DFT results

Formula & Case & Method & Remark & Result \\
\hline
CHOH* → COH* + H* on the Mo/N-terminated β-Mo$_2$N(001) surface & - & optB88-vdW//rev-vdW-DF2 & not checked against measurements; the program warned about an electronic state & reaction energy for separately adsorbed reactants and products -0.41 eV \\
SiH$_2$N(CH$_3$)$_2$(a) → SiHN(CH$_3$)$_2$(a) + H(a) on the (110) face of CsCl-prototype RuSi terminated by both Ru and Si & - & optB88-vdW//rev-vdW-DF2 & not checked against measurements & reaction energy for separately adsorbed reactants and products 0.16 eV \\
elementary step Mo(CO)2(NO)* + * → Mo(CO)2* + NO* on Mo(111) & - & rev-vdW-DF2 & this method puts whole depositions too far uphill & reaction energy for separately adsorbed reactants and products -0.02 eV \\
splitting of chemisorbed SiHF$_2$ into adsorbed SiF$_2$ and a hydrogen adatom on Si-terminated NiSi$_2$(111) & - & r2SCAN+rVV10//rev-vdW-DF2 & not checked against measurements & reaction energy for separately adsorbed reactants and products 0.22 eV \\
amorphous Si$_3$N$_4$ surface with 4.3 NH$_2$ nm⁻² and 4.3 NH nm⁻² & reaction N-H* + MoCl5 → N-MoCl4* + HCl at a full inhibitor layer of pinacolborane (bound by HBpin + H* → BC6H12O2* + H2; 1.7 per nm²), cell footprint 1.16 nm² & r2SCAN+rVV10 & not checked against measurements; its edge-sharing tetrahedra may be unusually reactive; one patch of a glass that a learned potential made; other bonds change too; the slab has a lower form & E(adsorbed products) − E(separated reactants) -0.98 eV; reaction energy including product desorption, relative to the separated reactants -0.31 eV \\
conversion of adsorbed CH$_3$C(C)CHC(C)CH and adsorbed oxygen into adsorbed CH$_3$C(C)CHC(C)C and adsorbed OH on Ru(0001) & - & RPBE//rev-vdW-DF2 & not checked against measurements & reaction energy for separately adsorbed reactants and products 0.70 eV \\
the reaction SiF3N(CH3)2* → SiF2N(CH3)2* + F* on Si-terminated TaSi2(10-12) & - & RPBE//rev-vdW-DF2 & not checked against measurements & reaction energy for separately adsorbed reactants and products -0.60 eV \\
reaction Ir(C2H4)(Cp)* → Ir(Cp)* + C2H4* on Al/Ir-terminated IrAl(110) & - & RPBE//rev-vdW-DF2 & this method puts whole depositions too far uphill & reaction energy for separately adsorbed reactants and products -0.81 eV \\
conversion of adsorbed H$_2$O and adsorbed fluorine into adsorbed HF and adsorbed OH on Co(0001) & - & rev-vdW-DF2 & not checked against measurements & reaction energy for separately adsorbed reactants and products 0.21 eV \\
reaction CH* → C* + H* on Al-terminated θ-CuAl2(001) & - & r2SCAN+rVV10//rev-vdW-DF2 & not checked against measurements & reaction energy for separately adsorbed reactants and products 1.32 eV \\
CNC(CH3)(O)NC(ads) → CNC(CH3)NC(ads) + O(ads) on the Rh(111) surface & - & r2SCAN+rVV10//rev-vdW-DF2 & not checked against measurements; the slab's lower magnetic state isn't used & reaction energy for separately adsorbed reactants and products -1.49 eV \\
Si(100)-(2×1), with one H on each dimer atom & etch step (*Si)SiBr3 + HBr(g) → *SiH + SiBr4(g) (HBr breaking the last Si-Si back bond; once the site has reacted with 2 HBr), 1.18 nm² cell & HSE06-D3(BJ)//r2SCAN+rVV10 with a ωB97M-V cluster correction & not checked against measurements; may include the relief of strain in an etched pit & energy of reaction for infinitely separated reactants and products -0.70 eV; energy of reaction from infinitely separated reactants to surface-bound products prior to desorption -1.30 eV; desorption energy E$_{des}$ of the volatile product 0.60 eV \\
reaction Ti(N(CH3)2)2(NH2)(Cp)* → Ti(N(CH3)2)(NH2)(Cp)* + N(CH3)2* on N/Ti-terminated TiN(100) & - & r2SCAN+rVV10//rev-vdW-DF2 & this method puts whole depositions too far uphill & reaction energy for separately adsorbed reactants and products -0.56 eV \\
amorphous SiO$_2$ with 4.1 OH per 100 Å² of surface & reaction O-H* + Hf(NO3)4 → O-Hf(NO3)3* + HNO3, cell footprint 1.45 nm² & rev-vdW-DF2//r2SCAN+rVV10 & not checked against measurements; one patch of a glass that a learned potential made; the slab has a lower form & E(adsorbed products) − E(separated reactants) -0.74 eV; reaction energy including product desorption, relative to the separated reactants -0.19 eV; E(separated products) − E(separated reactants), with the surface annealed -0.39 eV; E$_{des}$ of the gaseous product 0.54 eV \\
reaction Mo((CH3)3CN)2(N(CH3)2)2* → Mo((CH3)3CN)(N(CH3)2)2* + (CH3)3CN* on Si-terminated tetragonal MoSi2(112) & - & RPBE//rev-vdW-DF2 & this method puts whole depositions too far uphill & reaction energy for separately adsorbed reactants and products -1.76 eV \\
the reaction CHCHCHCHCHCHCC* → CHCHCHCC* + CHCHCH* on Cu(111) & - & r2SCAN+rVV10//rev-vdW-DF2 & not checked against measurements & reaction energy for separately adsorbed reactants and products 1.20 eV \\
AlCl3* + ScCl3* → AlCl4* + ScCl2* on Al3Sc(111) (Al/Sc termination) & - & rev-vdW-DF2 & this method puts whole depositions too far uphill & reaction energy for separately adsorbed reactants and products 1.28 eV \\
stepped 4H-SiC(000$\bar{1}$) surface with bilayer steps, H-terminated except at the reaction site & reaction Si2H6(g) → SiH3* + SiH3* (dissociative adsorption; SiH3 goes to the C atom and SiH3 to the Si atom) at an atom of a step's edge and a top atom bonded to it (bare Si and bare C), cell cross-section 2.62 nm² parallel to the surface & r2SCAN+rVV10 & not checked against measurements; other bonds change too; the product isn't quite the equation's & reaction energy relative to the separated reactants -1.49 eV \\
splitting of chemisorbed NH$_3$ into adsorbed NH$_2$ and a hydrogen adatom on Si-terminated NbSi$_2$(10$\bar{1}$2) & - & rev-vdW-DF2 & not checked against measurements & reaction energy for separately adsorbed reactants and products -0.83 eV \\
otherwise clean silicon (001)-(2×1) surface & reaction H* + Br* → HBr(g) (recombinative desorption) at the two atoms of one dimer (Si-H and Ge-Br), cell cross-section 2.36 nm² parallel to the surface & r2SCAN+rVV10 & not checked against measurements & overall reaction energy, products separated 2.50 eV \\
reaction SiH* → H* + Si* on Si-terminated TiSi(210) (axes b < c < a) & - & RPBE//rev-vdW-DF2 & not checked against measurements & reaction energy for separately adsorbed reactants and products -0.06 eV \\
reaction Ru(acac)2(CO)2* → Ru(acac)(CO)2* + acac* on Al-terminated RuAl(100) & acac: acetylacetonate & r2SCAN+rVV10//rev-vdW-DF2 & this method puts whole depositions too far uphill & reaction energy for separately adsorbed reactants and products -1.98 eV \\
the reaction CH3CC(O)CCHCHC* → CH2CC(O)CCHCHC* + H* on Ir(111) & - & optB88-vdW//rev-vdW-DF2 & not checked against measurements & reaction energy for separately adsorbed reactants and products -0.30 eV \\
reaction Ir(Me-amd)* → Ir(CH3NC(CH2)NCH3)* + H* on Si-terminated IrSi(011) (axes b < a < c) & Me-amd: N,N'-dimethylacetamidinate & rev-vdW-DF2 & this method puts whole depositions too far uphill & reaction energy for separately adsorbed reactants and products 0.25 eV \\
amorphous Al$_2$O$_3$ with 7.2 OH per 100 Å² of surface & reaction O-[C3H9Si]* + MoF6 → O-MoF5* + [C3H9Si]F at a full inhibitor layer of (dimethylamino)trimethylsilane (bound by SiMe3(NMe2) + H* → SiC3H9* + C2H7N; 2.7 per nm²), less one molecule per cell,, cell footprint 1.11 nm² & optB88-vdW//r2SCAN+rVV10 & not checked against measurements; one patch of a glass that a learned potential made; the slab has a lower form & E(adsorbed products) − E(separated reactants) -1.60 eV; reaction energy including product desorption, relative to the separated reactants -1.05 eV \\
SiClF* → SiCl* + F* step on the Si-terminated PtSi(011) slab (axes b < a < c) & - & rev-vdW-DF2 & not checked against measurements & reaction energy for separately adsorbed reactants and products -0.40 eV \\
OSG (SiCOH) with two methyl groups per three Si atoms (modeled as Si$_{27}$C$_{18}$O$_{45}$H$_{54}$) & reaction Si-O + H2S → Si-SH + H-O of one molecule with one Si-O bond, one typical bond, r = 1.62 Å, θ(Si–O–Si) = 139°, nearest neighbors of attacked Si: 4 O, of leaving O: 2 Si & r2SCAN on r2SCAN+rVV10 geometries & the same calculation in r2SCAN+rVV10 missed its lab check on reaction energies; the glass is a bond-switching model & product-state energy with the free molecule plus empty glass as the zero of energy (negative = more stable) 1.00 eV \\
dissociation step *CH$_2$OH → *CH$_2$ + *OH on the (100) facet of HfN terminated by both Hf and N & - & optB88-vdW//rev-vdW-DF2 & not checked against measurements; the program warned about an electronic state & reaction energy for separately adsorbed reactants and products -1.21 eV \\
clean W(110) & reaction [C4H9N]H* + HfCl4 → [C4H9N]HfCl3* + HCl at a full inhibitor layer of butylamine (bound by BuNH2 → C4H10N* + ½ H2; 6.1 per nm²), less one molecule per cell,, cell footprint 1.48 nm² & rev-vdW-DF2//r2SCAN+rVV10 & not checked against measurements; the separated products may be too high & reaction energy including product desorption, relative to the separated reactants 1.46 eV \\
the reaction TiBr4* + AlCl2* → AlBrCl2* + TiBr3* on Al-terminated γ-TiAl(110) & - & rev-vdW-DF2 & this method puts whole depositions too far uphill & reaction energy for separately adsorbed reactants and products 0.17 eV \\
splitting of surface-bound OH into adsorbed hydrogen and oxygen atoms on Ni(111) & - & rev-vdW-DF2 & not checked against measurements & reaction energy for separately adsorbed reactants and products -0.22 eV \\
amorphous TiO$_2$ with 4.1 OH per 100 Å² of surface & reaction O-H* + Mo(NtBu)2(NMe2)2 → O-Mo(NtBu)2(NMe2)* + HNMe2 (Mo(NtBu)2(NMe2)2 = bis(tert-butylimido)bis(dimethylamido)molybdenum), cell footprint 1.46 nm² & r2SCAN+rVV10 & not checked against measurements; one patch of a glass that a learned potential made & E(adsorbed products) − E(separated reactants) -2.63 eV; reaction energy including product desorption, relative to the separated reactants -0.93 eV; E$_{des}$ of the gaseous product 1.70 eV \\